Relaxed structures from a DFT study of F on O's site next to Zr on Y's site in Y2O3 (Ia-3); on the Y site with 6 O at a mean 2.28 Å

They can include metastable forms, forms that only their symmetry keeps from distorting, and reference structures, such as a clean host or a free molecule. Many lattices were held, and may come from another functional. Learned potentials proposed many of the starting structures, and made any amorphous part.

A supercell with the defect (1 F, 95 O, 63 Y and 1 Zr atoms, charge -1, net moment 1 μB), relaxed in HSE06:
160
Lattice="0 -10.6089 -10.6089 -10.6089 10.6089 0 10.6089 0 -10.6089" pbc="T T T"
O 6.812 -6.668 -20.174
O 9.586 -9.104 -19.843
O 1.384 -1.035 -19.726
Y 7.617 -5.291 -18.568
Y -2.31 0.005 -18.567
Y 5.302 -2.656 -18.215
Y 0.025 2.68 -18.225
O 9.233 -6.34 -17.415
O 3.924 -4.253 -17.393
O 1.385 1.044 -17.409
O 6.359 -6.778 -17.292
O 1.042 -3.813 -17.294
O -1.043 -1.487 -17.301
O 6.79 -3.923 -16.955
O -1.478 1.389 -16.959
O 3.807 -1.385 -16.948
Y -2.705 -2.295 -15.964
Y 7.958 -7.607 -15.916
Y 5.3 -5.308 -15.911
Y 2.649 -3.01 -15.91
Y -0.002 0.006 -15.923
Y 2.649 2.321 -15.924
O 3.809 -6.683 -14.861
O -1.505 -3.936 -14.906
O 9.115 -3.929 -14.875
O -3.815 1.385 -14.869
O 1.486 -1.401 -14.827
O 1.052 1.484 -14.551
O 4.247 -3.818 -14.522
O -4.27 -1.485 -14.535
O 6.333 -1.498 -14.531
O -1.402 -1.05 -14.459
O -1.053 3.819 -14.54
O 3.924 -9.566 -14.424
O 6.676 -6.347 -14.425
O 1.361 -4.284 -14.447
O 3.932 1.014 -14.399
Y -0.073 -2.708 -13.709
Y 5.298 -7.952 -13.602
Y -2.31 -5.318 -13.271
Y 2.986 -5.31 -13.258
Y -2.987 0.009 -13.261
Y 2.343 0.011 -13.268
Y 7.615 -0.003 -13.267
Y -2.331 5.315 -13.256
Y 0.005 -7.967 -12.918
Y -5.301 -2.651 -12.908
Y 5.28 -2.637 -12.906
Y -0.004 2.658 -12.928
O 1.373 -6.361 -12.112
O -3.909 -4.253 -12.094
O 6.635 -4.241 -12.087
F 0.747 -1.322 -12.109
O -6.682 -1.047 -12.097
O -1.367 1.072 -12.07
O 1.369 4.253 -12.087
O 4.245 -6.762 -11.976
O -1.04 -3.797 -12.025
O 3.845 -1.113 -11.998
O -4.273 1.488 -11.993
O 6.382 1.505 -12.007
O 4.267 3.811 -11.972
O -1.07 6.806 -11.999
O 1.494 -9.235 -11.651
O -1.495 -6.681 -11.671
O -3.802 -1.371 -11.651
O 6.785 -1.37 -11.674
O 1.518 1.376 -11.734
O -1.505 3.943 -11.662
O 3.731 -3.875 -11.647
Y 2.656 -7.618 -10.603
Y -0.008 -5.316 -10.636
Y -2.632 -2.974 -10.617
Y -7.955 -2.299 -10.606
Y -10.605 0.003 -10.605
Y -5.308 -0.001 -10.607
Y 5.312 0.041 -10.635
Y -2.684 2.332 -10.616
Y 7.972 2.309 -10.609
Y -0.008 5.326 -10.616
Y 5.301 5.301 -10.609
Y -2.658 7.621 -10.608
Y 5.235 -5.231 -10.496
Y 0.083 0.163 -10.466
Y 2.595 2.966 -10.537
Zr 2.928 -2.559 -10.253
O 1.452 -3.899 -9.696
O -1.431 -1.343 -9.553
O -6.803 1.355 -9.566
O 3.922 1.435 -9.609
O 1.493 6.714 -9.57
O -1.487 9.241 -9.57
O -3.838 3.938 -9.54
O 1.049 -6.762 -9.245
O -4.242 -3.793 -9.23
O -6.346 -1.497 -9.222
O 4.331 -1.358 -9.229
O 1.529 -1.23 -9.243
O -1.141 1.529 -9.213
O 1.005 3.918 -9.219
O -4.17 6.805 -9.211
O -1.373 -4.248 -9.137
O -3.945 1.029 -9.12
O 6.719 1.067 -9.134
O -6.69 4.169 -9.09
O 3.923 4.277 -9.105
O -1.362 6.363 -9.117
Y 0.011 -2.652 -8.332
Y -5.298 2.639 -8.287
Y 5.325 2.667 -8.315
Y -0.001 7.964 -8.309
Y 2.391 -5.211 -8.023
Y -7.608 -0.003 -7.954
Y -2.319 0.001 -7.95
Y 2.964 0.1 -8.037
Y 2.298 5.319 -7.965
Y -2.978 5.3 -7.948
Y 0.084 2.585 -7.659
Y -5.441 7.86 -7.675
O -3.93 -1.05 -6.791
O -1.361 4.234 -6.808
O -3.93 9.577 -6.809
O 1.05 -3.81 -6.716
O -1.044 -1.505 -6.692
O 1.393 0.982 -6.7
O -6.35 1.479 -6.67
O 4.255 1.504 -6.706
O -4.245 3.795 -6.666
O -6.696 6.26 -6.647
O 3.787 -1.394 -6.364
O -1.474 1.355 -6.351
O 1.513 3.903 -6.361
O -9.111 3.924 -6.343
O -3.836 6.666 -6.349
Y -2.65 -2.312 -5.303
Y -5.301 -0.004 -5.304
Y 0.002 -0.02 -5.288
Y 5.288 -0.024 -5.346
Y 2.658 2.285 -5.294
Y -2.631 2.979 -5.322
Y -10.589 5.302 -5.324
Y -5.287 5.293 -5.268
Y 0.001 5.261 -5.344
Y -7.951 7.599 -5.295
O -3.811 1.365 -4.271
O 1.484 -1.395 -4.232
O -6.789 3.902 -4.227
O 1.042 1.48 -3.903
O -1.035 3.806 -3.932
O -6.344 6.785 -3.879
O -1.39 -1.064 -3.807
O -3.905 4.23 -3.789
O -9.232 6.335 -3.809
Y -0.001 -2.665 -2.998
Y -5.301 2.654 -2.985
Y 2.306 -0.008 -2.649
Y -7.607 5.288 -2.627
O -1.373 1.041 -1.493
O -9.566 9.112 -1.374
O -6.789 6.686 -1.026
